DFT results

crystal	symmetry	case	method	remark	result
the reaction CH3CHC(O)CHCCHCHCH* → CH3CHC(O)CHCCHCHC* + H* on Ru(0001)	-	-	harmonic transition-state theory on optB88-vdW//rev-vdW-DF2	the same calculation in rev-vdW-DF2 missed its lab check on barriers	log10 of the rate constant of the forward reaction in s⁻¹ at 200 °C 10.8; log10 of the rate constant of the forward reaction in s⁻¹ at 300 °C 11.2; log10 of the rate constant of the forward reaction in s⁻¹ at 400 °C 11.6; 300 °C reverse rate constant per site at unit coverages, log10(k/s⁻¹) 8.0
amorphous InGaZnO4 of low density (5.24 g/cm³)	-	O atom (bonded to 1 Ga and 2 Zn at 1.84 to 2.01 Å), defect-free, quenched sample 2	r2SCAN with semicore states	such values missed their lab check; a learned potential made the glass	¹⁷O C_Q 3.85 MHz
a-Si3N4 with an areal density of 4.3 per nm² for NH2 and 4.3 per nm² for NH	-	reaction APTES → SiC9H23NO3* (in which the surface's N-Si bond parts; APTES = (3-aminopropyl)triethoxysilane), surface cell area 1.16 nm², p = 10 Pa	transition-state theory on HSE06-D3(BJ)//r2SCAN+rVV10	r2SCAN+rVV10 missed its lab check on sticking probabilities; crowded by its periodic images; its edge-sharing tetrahedra may be unusually reactive; one patch of a glass that a learned potential made; the slab has a lower form; with estimated vibrations	Arrhenius activation energy of the surface reaction starting from the adsorbed state at 250 °C 1.54 eV; log k (base 10, k in s⁻¹) for the surface reaction from the adsorbed state at 250 °C -0.4; log10 of the gross forward rate per site in s⁻¹ at 250 °C, not corrected for the reverse reaction -4.1
α-quartz silicon(IV) oxide	No. 154	Cr interstitial defect	DD-RSH-CAM	a lower state may be missing; this method missed its lab check	lowest stable charge state -4 e
bare W(110) surface relative to amorphous SiO2 with 4.1 OH nm⁻²	-	initial uptake of tetrakis(ethylmethylamido)hafnium after the inhibitor (dimethylamino)trimethylsilane (100 Pa; a full layer wherever it stays), precursor pressure of 10 Pa	transition-state theory on optB88-vdW//r2SCAN+rVV10 (no better than guessing on published processes)	r2SCAN+rVV10 missed its lab check on sticking probabilities; first steps on ideal surfaces, not a film's selectivity; one patch of a glass that a learned potential made; the slab has a lower form; this approach missed its lab check on selectivity; uptake on SiO2 may be too high; uptake on W(110) may be too high	log10 of the ratio of the uptake rate on W(110) to that on SiO2 at 150 °C 8.2; log10 of the ratio of the uptake rate on W(110) to that on SiO2 at 250 °C 6.7
otherwise clean Ge(001)-2×1	-	reaction GeH2* → Ge* + H2(g) (elimination from an adsorbed fragment; the group's H leaves with one of its own H atoms) bridging neighbouring atoms of two dimers in one row (Ge and Ge), 2.56 nm² cell	r2SCAN+rVV10	not checked against measurements; includes a rearrangement after desorption; other bonds change too; the surface rearranged as it relaxed	energy needed to release the adsorbed product into the gas phase -0.69 eV
freestanding (110)-oriented tetragonal HfO2 (P42/nmc) thin film with a thickness of 4 cation layers	-	indexing cell 3.6 Å × 3.6 Å × 5.2 Å, H2O uptake of 2 per 26 Å² per side	one-shot HSE06 on r2SCAN+rVV10 orbitals and geometries	the same calculation in r2SCAN+rVV10 missed its lab check	γ_surf (mean of both faces, relative to the crystal and free H2O at 0 K) -0.14 J m-2
aqueous-phase Si–N bond breaking by H3PO4 in silicon nitride modeled by the Si(NH2)3-NHSiF3 cluster	-	associative pathway, 3 additional explicit waters, etchant concentration 1 mol/L	LC-ωPBE-D3(BJ)/SMD//B3LYP-D4	this method missed its lab check; probably overstates the barrier, as another protonated group would leave first; ωB97M-V's Si-N barriers are far below those from measured etch rates	maximum Gibbs energy rise from the reactants or any on- or off-path minimum to a later transition state at 25 °C 130.5 kJ mol⁻¹; log10 of the pseudo-first-order Eyring rate constant per bond in s⁻¹ at 25 °C and 1 mol/L etchant -10.1
Ir(111) with 1.0 F per nm² on its terrace	-	etch step *Ir + *F → IrF(g) (the Ir is an adatom, and takes F from the terrace), 1.02 nm² cell	rev-vdW-DF2//r2SCAN+rVV10	not checked against measurements; its electronic state is in doubt; the open-shell product is less sure	energy of the desorbed gaseous product relative to its adsorbed state 4.98 eV
Hf-doped wurtzite Al0.75Sc0.25N with Hf on 6.25% of cation sites and charge-compensating vacancies on 2.08% of cation sites	-	(0001) film, in-plane biaxial strain +2%, a single quasi-random Al32Sc12Hf3N48 configuration	r2SCAN+rVV10	this method missed its lab check; functionals disagree widely	piezoelectric coupling coefficient kt^2 30.5 %
α-Al2O3	R-3c	interstitial Cu, in its lowest form at each charge	HSE06	not checked against measurements	relaxation volume in charge state +1 with the Fermi level at the valence band maximum 10.7 Å³; trace of the relaxation volume tensor for q = +1, EF at the CBM 19.0 Å³; slope of defect formation energy vs. (001) biaxial tensile strain, charge state +1, Fermi level at VBM -86 meV/%; ∂E_form/∂ε for [100] uniaxial loading with free lateral relaxation, tensile strain positive, charge +1, Fermi energy at the VBM -30 meV/%
the reaction (Cp)* + O* → cyclo[CCHCHCHCH]* + OH* on Mo(321)	-	-	harmonic transition-state theory on rev-vdW-DF2	this method missed its lab check on barriers	log10 of the site-normalized forward rate constant in s⁻¹ at unit coverages, 200 °C 1.3; log10 of the site-normalized forward rate constant in s⁻¹ at unit coverages, 300 °C 3.3; log10 of the site-normalized forward rate constant in s⁻¹ at unit coverages, 400 °C 4.7; 300 °C reverse rate constant per site at unit coverages, log10(k/s⁻¹) 7.8